compound  space group  observed  method  calculated Eg^dir [eV]
BaAl2PbO6  R-3  -  vdW-DF2  1.893
trigonal GaInP2  P3m1  Ga0.5In0.5P (alloy, F-43m): band gap = 1.9 eV (298 K, direct, random alloy (disordered Ga/In))  r2SCAN-L  0.779